DFT results

Task: estimate the r2SCAN+U result for AlCoMg₁₄O₁₆ (space group P4/mmm).
Answer: E_form -2.90 eV atom⁻¹

Task: estimate the DFT (r2SCAN) result for Pt₂Mg₉Ba (space group I4₁/amd).
Answer: mean Bader effective charge QB of Ba 1.09 e, mean Bader effective charge QB of Mg 0.98 e and mean Bader effective charge QB of Pt -4.96 e

Q: What does DFT (r2SCAN) give for HoBiAs₂O₈ (space group I4̄m2)?
A: The E_form is -2.02 eV atom⁻¹.

Q: What does DFT (r2SCAN) give for Sn₄Cu₂Sr₃ (space group C2/m)?
A: The G-modulus is 27.3 GPa, the modulus of elasticity in tension is 68.3 GPa, the Poisson's ratio is 0.25, the ρ_calc is 5.53 g/cm3, the bulk modulus B is 43.4 GPa and the universal elastic anisotropy index is 0.37.

Q: What does hybrid DFT (HSE06) give for Ru₂CoO₆ (space group Cmmm)?
A: The calculated bandgap is 0.65 eV.

Q: What does r2SCAN+rVV10 give for USe₂Br (space group Cmcm)?
A: The DOS(EF) is 0.36 per eV per atom.

Task: estimate the r2SCAN+rVV10 result for C₁₂H₉InO₆ (space group Pmc2₁).
Answer: mean Bader effective charge QB of In 2.05 e, mean Bader effective charge QB of H 0.26 e, mean Bader effective charge QB of C 0.26 e and mean Bader effective charge QB of O -1.26 e

Task: estimate the r2SCAN+rVV10 result for KIn2UBr8 (space group P2/m).
Answer: magnetization M 0.00 μB/atom